| formula | space group | method | result |
|---|---|---|---|
| Li2NaKO2 | P4/nmm | r²SCAN | formation energy -1.57 eV per atom |
| L12 AuPd3 | Pm-3m | r2SCAN+rVV10 | density 13.98 g/cm³; energy above competing phases -2 meV/atom; cohesive energy 4.34 eV/atom; states at Fermi level 1.07 per eV per atom |